DFT results

rutile-type MnF2 | r2SCAN+rVV10 fit to orders, Monte Carlo | Néel point from a spin-model fit to magnetic orders: 101 K [measured: Néel temperature = 67 K (approximate)]
Ba2Mn2O5 in I4/mmm, transition: Néel | r2SCAN+U fit to orders, Monte Carlo | Néel point from a spin-model fit to magnetic orders: 336 K